Calculated properties

[r²SCAN] a-InGaZnO (In:Ga:Zn = 2:1:1), O atom (bonded to 2 In and 1 Ga; 1.87 Å from the defect) at interstitial H (charge +1; as a hydroxyl; nearest metals Ga at 2.3 Å, In at 2.6 Å, In at 2.8 Å, Ga at 3.1 Å and In at 3.2 Å) (remark: not checked against measurements; a learned potential made the glass; includes a lasting rearrangement of the glass; without the cell's charged background, about 0.2 eV higher per unit of positive charge; with the core hole its sign may differ): O 1s binding energy shift in the initial-state approximation, relative to the O mean in the pristine film = 0.03 eV, O 1s binding energy shift in the initial-state approximation, relative to the same atom without the defect = 0.15 eV
[r²SCAN] a-InGaZnO (In:Ga:Zn = 10:1:1), O atom (bonded to 3 In and 1 Ga; 2.98 Å from the defect) at interstitial H (charge +1; as a hydroxyl; nearest metals Zn at 2.5 Å, In at 2.7 Å, In at 2.8 Å, In at 2.8 Å and In at 3.4 Å) (remark: not checked against measurements; a learned potential made the glass; without the cell's charged background, about 0.2 eV higher per unit of positive charge; with the core hole its sign may differ): O 1s binding energy shift in the initial-state approximation, relative to the O mean in the pristine film = 0.26 eV, O 1s binding energy shift in the initial-state approximation, relative to the same atom without the defect = 0.14 eV
[r²SCAN] amorphous GaZnO_x (Ga/Zn = 1/5), O atom (bonded to 1 Ga and 2 Zn; 3.36 Å from the defect) at an O vacancy with one H 2.4 Å away (charge -1; as H on metal; the missing O was bonded to 4 Zn; the metals nearest to the vacant site are Zn at 1.6 Å, Zn at 1.6 Å, Zn at 1.8 Å, Zn at 2.3 Å and Zn at 3.2 Å) (remark: not checked against measurements; a learned potential made the glass; the structure isn't a minimum in HSE06; it may ionize in a larger cell; metals trap two of the electrons, and in HSE06 such forms are almost never as stable as charge +1; without the cell's charged background, about 0.2 eV higher per unit of positive charge; with the core hole its sign may differ): O 1s binding energy shift in the initial-state approximation, relative to the O mean in the pristine film = -0.35 eV, O 1s binding energy shift in the initial-state approximation, relative to the same atom without the defect = 0.01 eV
[r²SCAN] amorphous GaZnO_x (Ga/Zn = 1/1), O atom (bonded to 1 Ga and 2 Zn; 2.62 Å from the defect) at interstitial H (charge -1; as H on metal; nearest metals Zn at 1.7 Å, Zn at 1.7 Å, Zn at 2.8 Å, Zn at 3.1 Å and Ga at 3.2 Å) (remark: not checked against measurements; a learned potential made the glass; usually not the lowest form at this charge; without the cell's charged background, about 0.2 eV higher per unit of positive charge; with the core hole its sign may differ): O 1s binding energy shift in the initial-state approximation, relative to the O mean in the pristine film = -0.86 eV, O 1s binding energy shift in the initial-state approximation, relative to the same atom without the defect = -0.47 eV
[r²SCAN] amorphous InGaO_x (In/Ga = 2/1), O atom (bonded to 1 In and 2 Ga; 3.13 Å from the defect) at an O vacancy (charge 0; the missing O was bonded to 2 In and 1 Ga; nearest metals In at 1.9 Å, In at 2.1 Å, Ga at 2.2 Å, In at 3.6 Å and In at 3.6 Å) (remark: not checked against measurements; a learned potential made the glass; it may ionize in a larger cell; with the core hole its sign may differ): O 1s binding energy shift in the initial-state approximation, relative to the O mean in the pristine film = 0.57 eV, O 1s binding energy shift in the initial-state approximation, relative to the same atom without the defect = 0.14 eV
[r²SCAN] a-InGaZnO (In:Ga:Zn = 4:1:1), O atom (bonded to 3 In; 3.61 Å from the defect) at an O vacancy (charge 0; the missing O was bonded to 3 In; nearest metals In at 1.5 Å, In at 2.3 Å, In at 2.8 Å, In at 3.8 Å and In at 3.9 Å) (remark: not checked against measurements; a learned potential made the glass; includes a lasting rearrangement of the glass; with the core hole its sign may differ): O 1s binding energy shift in the initial-state approximation, relative to the O mean in the pristine film = -0.33 eV, O 1s binding energy shift in the initial-state approximation, relative to the same atom without the defect = 0.22 eV
[r²SCAN] a-InGaZnO (In:Ga:Zn = 1:3:6), O atom (bonded to 1 Ga and 3 Zn; 3.19 Å from the defect) at an O vacancy (charge +2; the missing O was bonded to 2 Ga and 1 Zn; nearest metals Ga at 1.8 Å, Zn at 1.9 Å, Ga at 2.7 Å, In at 3.1 Å and Zn at 3.1 Å) (remark: not checked against measurements; a learned potential made the glass; without the cell's charged background, about 0.2 eV higher per unit of positive charge; with the core hole its sign may differ): O 1s binding energy shift in the initial-state approximation, relative to the O mean in the pristine film = -0.21 eV, O 1s binding energy shift in the initial-state approximation, relative to the same atom without the defect = -0.01 eV
[r²SCAN] amorphous InZnO_x (In/Zn = 1/1), O atom (bonded to 3 In; to 4 In without the defect; 2.71 Å from the defect) at an O vacancy (charge +2; the missing O was bonded to 4 In; nearest metals In at 2.3 Å, In at 2.5 Å, In at 2.7 Å, In at 2.8 Å and Zn at 3.1 Å) (remark: not checked against measurements; a learned potential made the glass; includes a lasting rearrangement of the glass; without the cell's charged background, about 0.2 eV higher per unit of positive charge; with the core hole its sign may differ): O 1s binding energy shift in the initial-state approximation, relative to the O mean in the pristine film = 0.60 eV, O 1s binding energy shift in the initial-state approximation, relative to the same atom without the defect = 0.47 eV
[r²SCAN] a-InGaZnO (In:Ga:Zn = 3:1:1), O atom (bonded to 4 In; 3.57 Å from the defect) at an O vacancy (charge 0; the missing O was bonded to 4 In; nearest metals In at 1.8 Å, In at 1.9 Å, In at 2.3 Å, In at 2.8 Å and Zn at 3.8 Å) (remark: not checked against measurements; a learned potential made the glass; the structure isn't a minimum in HSE06; includes a lasting rearrangement of the glass; with the core hole its sign may differ): O 1s binding energy shift in the initial-state approximation, relative to the O mean in the pristine film = -0.27 eV, O 1s binding energy shift in the initial-state approximation, relative to the same atom without the defect = -0.47 eV
[r²SCAN] amorphous InGaO_x (In/Ga = 1/1), O atom (bonded to 2 In and 1 Ga; 3.00 Å from the defect) at interstitial H (charge +1; as a hydroxyl; nearest metals In at 2.4 Å, Ga at 2.4 Å, Ga at 2.5 Å, In at 2.6 Å and In at 3.8 Å) (remark: not checked against measurements; a learned potential made the glass; without the cell's charged background, about 0.2 eV higher per unit of positive charge; with the core hole its sign may differ): O 1s binding energy shift in the initial-state approximation, relative to the O mean in the pristine film = -0.12 eV, O 1s binding energy shift in the initial-state approximation, relative to the same atom without the defect = 0.12 eV
[r²SCAN] amorphous In2O3, O atom (bonded to 3 In; 3.13 Å from the defect) at interstitial H (charge +1; as a hydroxyl; nearest metals In at 2.6 Å, In at 2.7 Å, In at 3.1 Å, In at 3.3 Å and In at 3.4 Å) (remark: not checked against measurements; a learned potential made the glass; includes a lasting rearrangement of the glass; without the cell's charged background, about 0.2 eV higher per unit of positive charge; with the core hole its sign may differ): O 1s binding energy shift in the initial-state approximation, relative to the O mean in the pristine film = -0.33 eV, O 1s binding energy shift in the initial-state approximation, relative to the same atom without the defect = 0.04 eV
[r²SCAN] amorphous InGaO_x (In/Ga = 3/1), O atom (bonded to 3 In; 1.70 Å from the defect) at interstitial H (charge -1; as a hydroxyl; nearest metals In at 2.6 Å, In at 2.6 Å, In at 3.0 Å, In at 3.0 Å and Ga at 3.2 Å) (remark: not checked against measurements; a learned potential made the glass; it may ionize in a larger cell; metals trap two of the electrons, and in HSE06 such forms are almost never as stable as charge +1; includes a lasting rearrangement of the glass; without the cell's charged background, about 0.2 eV higher per unit of positive charge; with the core hole its sign may differ): O 1s binding energy shift in the initial-state approximation, relative to the O mean in the pristine film = 0.26 eV, O 1s binding energy shift in the initial-state approximation, relative to the same atom without the defect = 0.43 eV
[r²SCAN] amorphous InZnO_x (In/Zn = 1/5), O atom (bonded to 1 In and 3 Zn; 3.37 Å from the defect) at interstitial H (charge -1; as a hydroxyl; nearest metals Zn at 2.5 Å, Zn at 2.5 Å, Zn at 2.5 Å, Zn at 2.6 Å and Zn at 3.1 Å) (remark: not checked against measurements; a learned potential made the glass; it may ionize in a larger cell; metals trap two of the electrons, and in HSE06 such forms are almost never as stable as charge +1; without the cell's charged background, about 0.2 eV higher per unit of positive charge; with the core hole its sign may differ): O 1s binding energy shift in the initial-state approximation, relative to the O mean in the pristine film = 0.32 eV, O 1s binding energy shift in the initial-state approximation, relative to the same atom without the defect = 0.01 eV
[r²SCAN] non-crystalline InGaZnO4, O atom (bonded to 3 In; 3.28 Å from the defect) at an O vacancy with one H 2.2 Å away (charge -1; as H on metal; the missing O was bonded to 1 In, 1 Ga and 1 Zn; the metals nearest to the vacant site are In at 1.6 Å, Ga at 1.7 Å, Zn at 2.5 Å, Zn at 2.7 Å and Ga at 3.7 Å) (remark: not checked against measurements; a learned potential made the glass; metals trap two of the electrons, and in HSE06 such forms are almost never as stable as charge +1; without the cell's charged background, about 0.2 eV higher per unit of positive charge; with the core hole its sign may differ): O 1s binding energy shift in the initial-state approximation, relative to the O mean in the pristine film = -0.20 eV, O 1s binding energy shift in the initial-state approximation, relative to the same atom without the defect = -0.16 eV
[r²SCAN] amorphous InZnO_x (In/Zn = 1/3), O atom (bonded to 1 In and 3 Zn; 2.94 Å from the defect) at an O vacancy holding two H (charge +2; as one H on metal and a hydroxyl; the missing O was bonded to 4 Zn; nearest metals Zn at 1.9 Å, Zn at 1.9 Å, Zn at 2.1 Å, Zn at 3.2 Å and Zn at 3.4 Å) (remark: not checked against measurements; a learned potential made the glass; without the cell's charged background, about 0.2 eV higher per unit of positive charge; with the core hole its sign may differ): O 1s binding energy shift in the initial-state approximation, relative to the O mean in the pristine film = -0.04 eV, O 1s binding energy shift in the initial-state approximation, relative to the same atom without the defect = 0.24 eV
[r²SCAN] a-InGaZnO (In:Ga:Zn = 1:1:4), O atom (bonded to 1 In and 3 Zn; 3.43 Å from the defect) at interstitial H (charge -1; as a hydroxyl; nearest metals Zn at 2.5 Å, In at 2.6 Å, Zn at 2.9 Å, In at 2.9 Å and Zn at 3.4 Å) (remark: not checked against measurements; a learned potential made the glass; metals trap two of the electrons, and in HSE06 such forms are almost never as stable as charge +1; includes a lasting rearrangement of the glass; without the cell's charged background, about 0.2 eV higher per unit of positive charge; with the core hole its sign may differ): O 1s binding energy shift in the initial-state approximation, relative to the O mean in the pristine film = -0.19 eV, O 1s binding energy shift in the initial-state approximation, relative to the same atom without the defect = -0.35 eV